1. ScNiSi3 in No. 65: r²SCAN+rVV10 E_hull (compound itself excluded from the hull) -26 meV atom⁻¹, electronic density of states at the Fermi level N(EF) 0.24 per eV per atom
2. LiCaCd in No. 44: r²SCAN E_hull (compound itself excluded from the hull) 20 meV atom⁻¹, electronic density of states at the Fermi level N(EF) 0.64 per eV per atom
3. ThSi2As4 in Cccm: r²SCAN E_hull (compound itself excluded from the hull) 82 meV atom⁻¹
4. Li12Zn3Al3Sn2 in No. 160: r²SCAN E_hull (compound itself excluded from the hull) 38 meV atom⁻¹, atomization energy per atom 2.31 eV/atom, electronic density of states at the Fermi level N(EF) 0.25 per eV per atom
5. lutetium carbodiimide (Lu2(CN2)3) in No. 12: rev-vdW-DF2 E_hull (compound itself excluded from the hull) 9 meV atom⁻¹
6. LiCuGa2Te4 in No. 82: HSE E_hull (compound itself excluded from the hull) 6 meV atom⁻¹
7. Ru2Ir7C in P-6m2: r²SCAN E_hull (compound itself excluded from the hull) 124 meV atom⁻¹, electronic density of states at the Fermi level N(EF) 0.84 per eV per atom
8. CaGeP2S6 in No. 4: r²SCAN+rVV10 E_hull (compound itself excluded from the hull) 29 meV atom⁻¹